ωB97X-D3(BJ) run on gas-phase protolysis WHCp2Cl + HCl → WCp2Cl2 + H2 finished: reaction entropy at 298 K and 1 bar = -34.1 J/(mol K), zero-point contribution to the reaction enthalpy = -7.9 kJ/mol
ωB97X-D3(BJ) run on the gas-phase reaction SiCl(CH3)3 + SiF(OSiH3)3 → SiF(CH3)3 + SiCl(OSiH3)3, second reactant: a molecular model of a fluoride; surface modeled: silica finished: reaction entropy at 298 K and 1 bar = 10.3 J/(mol K)
ωB97X-D3(BJ) run on oxidative addition reaction Ru(CH2CHCH2)2 + NH3 → RuH(CH2CHCH2)2(NH2) in the gas phase finished: reaction entropy at 298 K and 1 bar = -158.9 J/(mol K), zero-point contribution to the reaction enthalpy = 10.3 kJ/mol
ωB97X-D3(BJ) run on reaction ScCl3(g) + Si2Cl6(g) → Sc(SiCl3)Cl2(g) + SiCl4(g) (remark: an atom bridges the metal and another atom in the product) finished: reaction entropy at 298 K and 1 bar = 6.9 J/(mol K), zero-point contribution to the reaction enthalpy = -0.6 kJ/mol
ωB97X-D3(BJ) run on gas-phase ligand exchange Ti(CH3)2Cp2 + Zn(C2H5)2 → Ti(C2H5)(CH3)Cp2 + Zn(C2H5)(CH3) finished: reaction entropy at 298 K and 1 bar = 0.4 J/(mol K), zero-point contribution to the reaction enthalpy = 0.3 kJ/mol
ωB97X-D3(BJ) run on the gas-phase abstraction Nb((CH3)3CN)(N(CH3)2)3 + OH → Nb((CH3)3CN)(CH3NCH2)(N(CH3)2)2 + H2O finished: reaction entropy at 298 K and 1 bar = 30.7 J/(mol K), zero-point contribution to the reaction enthalpy = -4.9 kJ/mol
ωB97X-D3(BJ) run on the gas-phase silylation ScCp2Cl + SiH4 → Sc(SiH3)CpCl + CpH finished: reaction entropy at 298 K and 1 bar = 47.7 J/(mol K), zero-point contribution to the reaction enthalpy = 1.4 kJ/mol
ωB97X-D3(BJ) run on gas-phase abstraction Cu(P(CH3)3)Cp + H → Cu(P(CH2)(CH3)2)Cp + H2 finished: reaction entropy at 298 K and 1 bar = 31.2 J/(mol K), zero-point contribution to the reaction enthalpy = -10.6 kJ/mol
ωB97X-D3(BJ) run on gas-phase proton-transfer reaction Hf(NH2)3I + NH3 → Hf(NH2)4 + HI finished: reaction entropy at 298 K and 1 bar = 7.3 J/(mol K), zero-point contribution to the reaction enthalpy = -15.3 kJ/mol
ωB97X-D3(BJ) run on the gas-phase protolysis SnH2(CH3)2 + H2 → SnH3(CH3) + CH4 finished: reaction entropy at 298 K and 1 bar = 10.0 J/(mol K), zero-point contribution to the reaction enthalpy = 13.6 kJ/mol
PBE0-D3(BJ) run on the gas-phase reaction TiCpF3 → TiCpF2 + F finished: reaction entropy at 298 K and 1 bar = 145 J/(mol K)
ωB97X-D3(BJ) run on SiH2ClCH3 + BH3 → SiH3Cl + BH2CH3 (gas-phase ligand exchange) finished: reaction entropy at 298 K and 1 bar = 12.5 J/(mol K), zero-point contribution to the reaction enthalpy = 1.2 kJ/mol
ωB97X-D3(BJ) run on the gas-phase ligand exchange WOF4 + Al(CH3)2Cl → WOClF3 + Al(CH3)2F finished: reaction entropy at 298 K and 1 bar = 13.8 J/(mol K), zero-point contribution to the reaction enthalpy = -0.5 kJ/mol
ωB97X-D3(BJ) run on gas-phase protolysis Ru(CH2CHCH2)2(cod) + HI → Ru(CH2CHCH2)(cod)I + CH3CHCH2, cod: 1,5-cyclooctadiene finished: reaction entropy at 298 K and 1 bar = 66.0 J/(mol K), zero-point contribution to the reaction enthalpy = 5.6 kJ/mol
ωB97X-D3(BJ) run on Co(CH2CHCH2)(CO)3 + Al(CH3)3 → Co(CH3)(CO)3 + Al(CH2CHCH2)(CH3)2 (gas-phase ligand exchange) finished: reaction entropy at 298 K and 1 bar = 25.7 J/(mol K), zero-point contribution to the reaction enthalpy = -0.9 kJ/mol
ωB97X-D3(BJ) run on HfH3(CH3O) + BH3 → HfH4 + BH2OCH3 (gas-phase ligand exchange) finished: reaction entropy at 298 K and 1 bar = -8.5 J/(mol K), zero-point contribution to the reaction enthalpy = 3.2 kJ/mol
ωB97X-D3(BJ) run on the gas-phase insertion MoOCl3 + SiF2 → MoO(SiClF2)Cl2 finished: reaction entropy at 298 K and 1 bar = -177.1 J/(mol K), zero-point contribution to the reaction enthalpy = 8.1 kJ/mol
ωB97X-D3(BJ) run on the gas-phase protolysis Pt(CH3)CpF2 + HF → PtCpF3 + CH4 finished: reaction entropy at 298 K and 1 bar = -3.8 J/(mol K), zero-point contribution to the reaction enthalpy = 1.9 kJ/mol
ωB97X-D3(BJ) run on gas-phase proton-transfer reaction WF5I + HI → WF4I2 + HF finished: reaction entropy at 298 K and 1 bar = -12.4 J/(mol K), zero-point contribution to the reaction enthalpy = 5.4 kJ/mol
ωB97X-D3(BJ) run on gas-phase proton-transfer reaction ReCl5 + N2H4 → Re(NH2NH)Cl4 + HCl finished: reaction entropy at 298 K and 1 bar = -4.7 J/(mol K), zero-point contribution to the reaction enthalpy = -10.8 kJ/mol
ωB97X-D3(BJ) run on oxidative addition reaction IrH(PF3)3 + SiH2Cl2 → IrH(SiH2Cl)Cl(PF3)3 in the gas phase (remark: the path may end in a higher isomer of the product) finished: reaction entropy at 298 K and 1 bar = -194.6 J/(mol K), zero-point contribution to the reaction enthalpy = 7.3 kJ/mol
ωB97X-D3(BJ) run on reaction MoOF4(g) + SiH2Cl2(g) → MoO(SiHCl2)F3(g) + HF(g) finished: reaction entropy at 298 K and 1 bar = -3.8 J/(mol K), zero-point contribution to the reaction enthalpy = -2.3 kJ/mol
ωB97X-D3(BJ) run on gas-phase abstraction MoO2(acac)2 + OH → MoO2(CH3C(O)CHC(CH2)O)(acac) + H2O, acac: acetylacetonate finished: reaction entropy at 298 K and 1 bar = 11.2 J/(mol K), zero-point contribution to the reaction enthalpy = -1.7 kJ/mol
ωB97X-D3(BJ) run on gas-phase reaction WF6 + Si(OH)(OSiH3)3 → W(OH)F5 + SiF(OSiH3)3, second reactant: a molecular model of a lone silanol; surface modeled: silica finished: reaction entropy at 298 K and 1 bar = 19.2 J/(mol K), zero-point contribution to the reaction enthalpy = -2.2 kJ/mol
ωB97X-D3(BJ) run on reaction MoO2I2(g) + SiH2Cl2(g) → MoO2(SiHCl2)I(g) + HI(g) (remark: a species has a lower, rearranged form) finished: reaction entropy at 298 K and 1 bar = -8.8 J/(mol K), zero-point contribution to the reaction enthalpy = -8.7 kJ/mol
ωB97X-D3(BJ) run on the gas-phase reaction MoO2Br2 + Si(OCH3)(OSiH3)3 → MoO2(CH3O)Br + SiBr(OSiH3)3, second reactant: a molecular model of a methoxy group; surface modeled: silica finished: reaction entropy at 298 K and 1 bar = 6.1 J/(mol K)
ωB97X-D3(BJ) run on gas-phase proton-transfer reaction GeH4 + (CH3)3CNH2 → GeH3NHC(CH3)3 + H2 finished: reaction entropy at 298 K and 1 bar = -23.2 J/(mol K), zero-point contribution to the reaction enthalpy = -16.5 kJ/mol
ωB97X-D3(BJ) run on Sn(CH3)4 + Si2H6 → SnH(CH3)3 + CH3SiH2SiH3 (gas-phase ligand exchange) finished: reaction entropy at 298 K and 1 bar = 20.9 J/(mol K), zero-point contribution to the reaction enthalpy = 1.2 kJ/mol
ωB97X-D3(BJ) run on gas-phase ligand exchange W((CH3)3CN)2(N(CH3)2)2 + SiH2Cl2 → W((CH3)3CN)2(N(CH3)2)Cl + SiH2ClN(CH3)2 finished: reaction entropy at 298 K and 1 bar = 8.0 J/(mol K), zero-point contribution to the reaction enthalpy = 3.8 kJ/mol
ωB97X-D3(BJ) run on gas-phase abstraction Co(Me-amd)2 + CH3 → Co(CH3NC(CH2)NCH3)(Me-amd) + CH4, Me-amd: N,N'-dimethylacetamidinate (remark: a ground state's spin is unsure) finished: reaction entropy at 298 K and 1 bar = -5.7 J/(mol K), zero-point contribution to the reaction enthalpy = 3.5 kJ/mol
ωB97X-D3(BJ) run on gas-phase proton-transfer reaction Pt(CH3)2(CO)2 + CH3CH2OH → Pt(CH3CH2O)(CH3)(CO)2 + CH4 finished: reaction entropy at 298 K and 1 bar = -43.6 J/(mol K), zero-point contribution to the reaction enthalpy = -2.5 kJ/mol
PBE0-D3(BJ) run on gas-phase reaction Sc(Me-amd)3 → Sc(CH3NC(CH3)NCH2)(Me-amd)2 + H, Me-amd: N,N'-dimethylacetamidinate (remark: not checked against measurements) finished: reaction entropy at 298 K and 1 bar = 117 J/(mol K)